Computed values

## As vacancy near the Al2O3/In-terminated InAs(001) interface, 2.0 Å into the InAs from interface 1, the upper cation-terminated (001) face of InAs against Al2O3, at a site bonded to 4 In
DFT (r2SCAN) results
remark: one site in one model; one charge is only metastable; includes a wider rearrangement of the stack; the defect moves or rebonds away from this site; the same calculation in HSE06 missed its lab check
-1/-2 CTL relative to the InAs VBM: 1.58 eV

## hydrogen interstitial defect in a-Sn-Zn-O, Sn/Zn = 1/1
HISS results
remark: a learned potential made the glass; not checked against measurements; leaves out levels buried in the valence band; some of its traps are shallow in r2SCAN, and may ionise in a larger cell
σ across sites of the filled Kohn–Sham defect level (charge -1), hydroxyl with a trapped electron pair: 0.53 eV

## bare (0001)-oriented β-Si3N4 surface, N atom (bonded to 2 C and Si, and to Si of the surface; one of 2 alike) of intact adsorbed SiMe2(NMe2)2, coverage 0.67 per nm²
r2SCAN+rVV10 results
remark: the surface is metastable, as it has a lower form; at best metastable, as a reacted form is lower
smallest bonded N–C distance: 1.50 Å
longest N–C bond: 1.51 Å
N–Si bond length: 1.91 Å
length of the N-Si bond to the substrate: 1.92 Å
vertical distance above the highest heavy atom of the adsorbate-free surface: 1.5 Å

## HfZrO4 in Pc, N on O's site next to Y on Hf's site, polar orthorhombic phase, Hf and Zr in alternate (001) planes, charge +3, spin 1/2, on the O site with 2 Hf and 1 Zr at a mean 2.11 Å, about C1 symmetry, nucleus: O with 1 N at 1.35 Å, 1 Hf at 2.23 Å, 1 Zr at 2.34 Å and 1 Y at 2.45 Å, 1.35 Å from the atom with the most spin
DD-PBE0 on HSE06 geometries results
Fermi contact hyperfine coupling a_iso of ¹⁷O: -16.1 MHz
electron–nuclear dipolar coupling constant T for ¹⁷O (A∥ = A_iso + 2T): -24.0 MHz
¹⁷O NQCC: -12.2 MHz
net spin within the atom's Voronoi cell: 0.130 electrons

## Be lattice diffusion in face-centred cubic Rh
RPBE results
remark: the same calculation in r2SCAN missed its lab check
Em of the substitutional Be–Rh vacancy pair: 1.10 eV
migration barrier of the Be interstitial or interstitialcy: 2.13 eV

## oxidative attack of aqueous H2O2, together with HCl, on the Ge–Si bond of the SiGe model cluster Ge(OH)3-SiH3, 3 further explicit waters, etchant at 1 mol/L, its parts already together, multistep oxidation
r2SCAN-D4/SMD//B3LYP-D4 results
remark: this method missed its lab check; no saddle was found, so a constrained structure stands in for it
Gibbs energy of the first transition state relative to the separated reactants (Si-O forms, Ge-Si breaks and H transfer, 25 °C): 31.6 kJ/mol
free energy of the third transition state (Si-O bond breaking) with respect to the isolated reactants at 25 °C: 20.1 kJ/mol

## hydroxyl-covered monoclinic ZrO2(-111) with a bridging OH density of 4.5 × 10¹⁴ cm⁻², N atom (bonded to 2 C and Ti, and to Zr of the surface; N-C 1.47 Å, N-Ti 2.00 Å, N-surface Zr 2.44 Å) of intact adsorbed Ti(NMe2)4, coverage 0.75 per nm²
r2SCAN ΔSCF on r2SCAN+rVV10 geometries results
remark: not checked against measurements; a bond of the surface opens
N 1s XPS chemical shift vs. N bonded to 2 C and Ti in gas-phase Ti[N(CH3)2]4: 0.05 eV
initial-state part of the N 1s shift (relative to N bonded to 2 C and Ti in gaseous Ti(NMe2)4): 1.22 eV
final-state (screening) part of the N 1s shift (relative to N bonded to 2 C and Ti in gaseous Ti(NMe2)4): -1.17 eV

## hexagonal cobalt in P6_3/mmc, #194, F interstitial, ferromagnetic, most stable site, F taken from HF with release of H2
PBEsol on rescaled RPBE geometries results
remark: not checked against measurements
solution energy without ZPE correction: 4.64 eV
ZPE-corrected solution energy (ZPE from RPBE): 4.59 eV

## adsorbate-free Ge(100) with buckled Ge-Ge dimers in a p(2×2) arrangement, surface Ge atom (bonded to 3 Ge, and to O of the adsorbate; 0.7 Å below the adsorbate-free surface's top heavy atom) beside intact adsorbed CF3COOH, coverage 0.78 per nm²
HSE06 ΔSCF on r2SCAN+rVV10 geometries results
remark: a 3p hole stands in for the 3d one
Ge 3d5/2 core ionization energy (relative to the vacuum level of the surface with no adsorbate, calibrated using one experimental peak): 34.07 eV
Ge 3d5/2 relative binding energy (substrate line set to zero): 0.25 eV

## the reaction cyclo[C(CHO)CHCHCHCH]* + O* → cyclo[C(CO)CHCHCHCH]* + OH* on Ir(100)
harmonic transition-state theory on rev-vdW-DF2 results
remark: this method missed its lab check on barriers
log10 of the forward rate constant in site⁻¹ s⁻¹ at 200 °C and unit coverages: 6.4
log10 of the forward rate constant in site⁻¹ s⁻¹ at 300 °C and unit coverages: 7.5
log10 of the forward rate constant in site⁻¹ s⁻¹ at 400 °C and unit coverages: 8.3
log10 of the reverse rate constant in s⁻¹ at 300 °C, per site at unit coverages: 5.3

## chlorine-passivated Si(100)-2×1 surface with one chlorine atom on each dimer atom, etch step (*Si)2SnCl2 + Cl2(g) → (*Si)SnCl3 + *SiCl (Cl2 breaking the Sn-Si back bond; once the site has reacted with 1 Cl2; Sn in place of the reacting Si atom), 1.18 nm² cell
HSE06-D3(BJ)//r2SCAN+rVV10 results
remark: not checked against measurements; includes the strain of a crowded layer
adsorption energy E_ads before reaction (negative = exothermic): -0.24 eV

## substitutional In on the Ti site in amorphous Ti42Si8N50, mean over sites
RPBE on r2SCAN geometries results
remark: not checked against measurements; a learned potential made the glass; some hops differ from the host atom's; other atoms move most in some hops; sites were chosen for an easy hop of the host's atom
activation energy of the vacancy hop relative to that of Ti itself (difference in barriers minus vacancy binding): -0.90 eV

## surface reaction SiH3N(CH3)2* → SiH2N(CH3)2* + H* over MnP-structured RhSi(011), Si-terminated, axes b < a < c, with a preadsorbed F density of 10.1 per nm², 1.58 nm² cell
rev-vdW-DF2 results
remark: this method missed its lab check on clean surfaces' barriers; the surface itself rearranges; the layer rearranges into a lower form than its reference; it may split as it lands; the layer has a lower arrangement that the search missed; counts from the reactant's rearranged layer; may include a further rebuilding of the surface
activation barrier relative to the adsorbed reactant: 0.17 eV

## amorphous multicomponent oxide with In, Ga and Zn cations in a mole ratio of 1:1:4, Zn atom (neighbours O at 1.84, 1.91 and 1.92 Å; nearest metal Zn at 2.98 Å; 2.73 Å from the defect) at interstitial H (charge +1; as a hydroxyl; nearest metals Zn at 2.4 Å, In at 2.5 Å, Zn at 2.5 Å, In at 2.6 Å and Zn at 2.7 Å)
r2SCAN ΔSCF results
remark: not checked against measurements; a learned potential made the glass; includes a lasting rearrangement of the glass; without the cell's charged background, about 0.2 eV higher per unit of positive charge
Zn 2p BE shift vs. mean Zn BE of the defect-free film: 0.37 eV

## In vacancy in the interface region of Al2O3 on In-terminated InP(001), 0.2 Å into the InP from interface 1, the upper cation-terminated (001) face of InP against Al2O3, at a site bonded to 3 O + 2 P
hybrid DFT (HSE06) results
remark: one site in one model; includes a wider rearrangement of the stack; not converged with the cell's size; a charge may be bound only by the small cell; this method missed its lab check
effective correlation energy U_eff at charge state -1: -1.24 eV
effective correlation energy U_eff at charge state -2: 1.32 eV

## cubic rhodium aluminide in Pm-3m, #221, vacancy-mediated migration of Ge, on Rh's site, paired with a vacancy of Rh
RPBE on r2SCAN geometries results
remark: not checked against measurements
vacancy–solute binding energy, positive for attraction: 0.10 eV

## reaction Al(C2H5)2(acac)* → Al(C2H5)(acac)* + C2H5* on Al/Ru-terminated RuAl(110), acac: acetylacetonate
harmonic transition-state theory on r2SCAN+rVV10//rev-vdW-DF2 results
remark: the same calculation in rev-vdW-DF2 missed its lab check on barriers; the slab's lower magnetic state isn't used
log10 of the rate constant of the forward reaction in s⁻¹ at 200 °C: 11.9
log10 of the rate constant of the forward reaction in s⁻¹ at 300 °C: 12.0
log10 of the rate constant of the forward reaction in s⁻¹ at 400 °C: 12.1
log10 of the reverse rate constant in s⁻¹ at 300 °C, per site at unit coverages: 6.9
log10 of the reaction probability per gas-surface collision at 300 °C: 0.0

## O vacancy near the SiO2/Si0.5Ge0.5(001) interface, with Si0.5Ge0.5 strained to Si, 2.0 Å into the amorphous SiO2 from interface 1, total charge +1, reaction: among the atoms of Si-H-Si, a step that breaks Si-H and forms Si-Si and O-H
HSE06 + transition-state theory with a kT/h prefactor results
remark: one path at one site in one model; a more direct path may be much lower; the products have a lower arrangement; not checked against measurements
log10 of the reverse-reaction rate per second with zero-point vibrational energy correction, 125 °C: -6.8
log10 of the reverse-reaction rate per second with zero-point vibrational energy correction, 400 °C: 1.5

## amorphous Ga2O3 (a-Ga2O3), O atom (neighbours Ga at 1.86 Å (which has 4 O), Ga at 1.92 Å (3 O), Ga at 1.92 Å (5 O); 3.08 Å from the defect) at an O vacancy holding one H (charge -1; as H on metal; the missing O was bonded to 3 Ga; nearest metals Ga at 1.5 Å, Ga at 1.8 Å, Ga at 2.2 Å, Ga at 3.3 Å and Ga at 3.4 Å)
LAK ΔSCF on r2SCAN geometries results
remark: not checked against measurements; a learned potential made the glass; metals trap two of the electrons; without the cell's charged background, about 0.2 eV higher per unit of positive charge
O 1s BE shift vs. mean O BE of the defect-free film: -0.29 eV

## diamond(111), with one H on each top C atom, surface C atom (bonded to 3 C, and to O of the adsorbate; level with the adsorbate-free surface's top heavy atom) beside reacted atomic O (turned into OH (with H from the slab, on C)), coverage 1.14 per nm²
r2SCAN on r2SCAN+rVV10 geometries results
remark: other products may be lower
ground-state Bader charge of C: 0.48 e
q_Bader(C) with the core hole (hole charge included): -0.54 e

## wurtzite InN in P63mc, interstitial O, charge +1, 1 unpaired electron
hybrid DFT (HSE06) results
remark: from a small supercell, whose images affect the defect strongly
nearest-neighbor O–N distance: 1.35 Å
nearest-neighbor O–In distance (2 In atoms): 2.17 Å

## homogeneous gas-phase protolytic reaction between W(CH3)5F and HF producing W(CH3)4F2 and CH4
r2SCAN-D4//ωB97X-D3(BJ) results
remark: the same calculation in ωB97M-V missed its lab check on activation energies
enthalpy barrier at 298 K with respect to the free reactants on the singlet potential energy surface: -3.9 kJ/mol

## Si0.5Ge0.5(100)-(2×1):H (one H per dimer atom), etch step (*Ge)GeH3 → *GeH + GeH2(g) (GeH2 leaving; once the site has reacted with 2 H2), 1.22 nm² cell
r2SCAN+rVV10 results
remark: this method missed its lab check on desorption; may include the relief of strain in an etched pit; one random arrangement of the alloy
reaction energy (products separated): 2.20 eV

## amorphous multicomponent oxide with In, Ga and Zn cations in a mole ratio of 2:1:1, In atom (bonded to 6 O; 3.56 Å from the defect) at two interstitial H from a split H2 (charge 0; as one H on metal and a hydroxyl; the metals nearest to either H are In at 1.7 Å, Zn at 2.5 Å, Ga at 2.6 Å, In at 2.6 Å and Ga at 3.0 Å)
DFT (r2SCAN) results
remark: such values missed their lab check, which had only other elements; a learned potential made the glass; the structure isn't a minimum in HSE06
¹¹⁵In quadrupolar coupling constant C_Q: 327 MHz
electric-field-gradient (EFG) asymmetry η: 0.34